Calculated properties

At the r2SCAN level, a Ga atom (neighbours O at 1.81, 1.82, 1.85 and 1.86 Å; nearest metal Ga at 3.08 Å; 3.98 Å from the defect) at an O vacancy holding one H (charge 0; as H on metal; the missing O was bonded to 1 Ga and 2 Zn; nearest metals Zn at 1.6 Å, Zn at 1.8 Å, Ga at 2.2 Å, Zn at 3.3 Å and Ga at 3.3 Å) in InGaZnO₄ (amorphous, low density, 5.53 g/cm³) (remark: not checked against measurements; a learned potential made the glass; this method's Ga and In couplings were 30 to 70% too small in two measured radicals; the isotropic part lacks core polarization; this form is never the stable one in HSE06) shows an isotropic hyperfine parameter for ⁶⁹Ga of 91.2 MHz, a smallest-magnitude principal value of the ⁶⁹Ga hyperfine tensor of 87.7 MHz, an intermediate-magnitude ⁶⁹Ga A-tensor principal component of 87.9 MHz and a ⁶⁹Ga hyperfine tensor eigenvalue of greatest magnitude of 97.9 MHz.